Calculations on SrGeF (R-3m) with MS2 yield a hole effective mass (harmonic mean over directions) of 0.957 m_0. Calculations on CTe14 (R-3m) with r2SCAN+D3(BJ) yield a hole effective mass (harmonic mean over directions) of 0.863 m_0 and a median optical transition energy of 2.458 eV. Calculations on PbSnMgTe3 (C2/m) (C2 order with 57% unlike pairs) with GGA-PBEsol yield a hole effective mass (harmonic mean over directions) of 0.127 m_0. With r2SCAN+D3(BJ), we obtain for C7H9NO2S (P1) (+1.5% biaxial strain in the (100) plane, other dimensions held) (remark: doubtful) a hole effective mass (harmonic mean over directions) of 5.142 m_0. Calculations on Pb4Cd2O4BrCl3 (P1) (+1.5% biaxial strain in the (010) plane) with r2SCAN+rVV10 yield a hole effective mass (harmonic mean over directions) of 1.460 m_0, an elastic strain energy of 2.616 meV/atom and an average in-plane stress (σxx + σyy)/2 (tensile > 0) of 1.289 GPa. With GGA-PBEsol, we obtain for BeCdSnO4 (P-42c) a hole effective mass (harmonic mean over directions) of 1.349 m_0 and a relative energy vs. I-4 ordering of 30.23 meV/atom. Calculations on K2S5 (C2/m) with r²SCAN (remark: doubtful) yield a hole effective mass (harmonic mean over directions) of 0.594 m_0. With r²SCAN, we obtain for Ga3N2As (R32) a hole effective mass (harmonic mean over directions) of 1.818 m_0.